DFT results

| compound | system | theory | remark | q for E_VBM ≤ EF ≤ E_CBM in a-In2O3 [e] |
|---|---|---|---|---|
| H interstitial near the amorphous HfO2/amorphous In2O3 interface | host a-In2O3, depth from interface 1: 0.9 Å, bonded neighbors: 1 O at q = +1, 2 In at q = -1 | DFT-r2SCAN | one site in one model; shallow levels aren't counted | 1 |